Calculated properties

B2 AlPd [Pm-3m] / hybrid DFT (HSE06) (remark: doubtful) / electronic density of states near the Fermi level (within about 0.4 eV) 0.286 states/eV per atom
intermetallic Ca3Pt2Ga9 [C2/m], neutral missing Ga atom (5-fold site), supercell size: 28 atoms / DFT-PBEsol / electronic density of states near the Fermi level (within about 0.4 eV) 0.354 states/eV per atom
intermetallic La3Au8In3 [C2/m], neutral missing Au atom (6-fold site), supercell size: 28 atoms / WC / electronic density of states near the Fermi level (within about 0.4 eV) 0.558 states/eV per atom
ordered Ag2CuAl3.5In0.5 [Cm], intermediate pair configuration / r2SCAN+SOC / electronic density of states near the Fermi level (within about 0.4 eV) 0.323 states/eV per atom